DFT results

According to r²SCAN, anatase TiO<sub>2</sub> has an upper edge of the phonon spectrum (162-site supercell, LO-TO splitting neglected) of 886 cm-1. At the r²SCAN level, diamond-cubic Ge (at the measured lattice) shows a top of the phonon bands (216-site supercell) of 297 cm-1. According to r²SCAN, sphalerite (ZnS) has an upper edge of the phonon spectrum (216-site supercell, LO-TO splitting neglected) of 352 cm-1. At the r²SCAN level, 2H-WS<sub>2</sub> (P6<sub>3</sub>/mmc, #194) (2H polytype, at the measured lattice) shows an upper edge of the phonon spectrum (120-site supercell, LO-TO splitting neglected) of 449 cm-1. According to r²SCAN, ZrHfO<sub>4</sub> (Pc, #7) (polar orthorhombic phase, Hf and Zr in alternate (001) planes) has an upper edge of the phonon spectrum (144-site supercell, LO-TO splitting neglected) of 784 cm-1. According to r²SCAN, 2H-MoS<sub>2</sub> (2H polytype, at the measured lattice) has an upper edge of the phonon spectrum (120-site supercell, LO-TO splitting neglected) of 476 cm-1. According to r²SCAN, h-BN (P6<sub>3</sub>/mmc, #194) (at the measured lattice) has an upper edge of the phonon spectrum (168-site supercell, LO-TO splitting neglected) of 1541 cm-1.